Computed values

r²SCAN gives FePd4 (I4/m) a cell volume per atom of 14.5 Å³/atom.
r²SCAN predicts that Sc3ZrC3O (Pm-3m) has an electrical resistivity at 300 K of 19.6 μΩ-cm.
r²SCANh gives SnTiO₃ (R3m, no. 160) a clamped-ion dielectric permittivity ε(∞) of 6.34, a min. optical phonon freq. (Γ point) of 121 cm^-1 and a max. Gamma-point phonon frequency (incl. LO/TO splitting) of 734 cm^-1.
DD-r²SCANH with spin-orbit coupling predicts that AlLaLiSbO₆ (P312, no. 149) has a bandgap difference (lowest direct − fundamental, DD-r2SCANH) of 0.28 eV.
GGA-PBEsol gives Ru₂TiSc (P4/mmm, no. 123) a calculated Eg of 0.00 eV.
r²SCAN gives the (112̄2) CdGe₂Se₂ surface (P3̄m1, no. 164) a surface formation energy of 0.52 J m⁻².
r²SCAN+rVV10 predicts that ZnN2O2F4 (P21/c) has a calculated Eg of 1.71 eV.
r²SCAN predicts that the (100) Ni₂B surface (Fm3̄m, no. 225) (NSP calculation) has a surface formation energy of 2.55 J m⁻².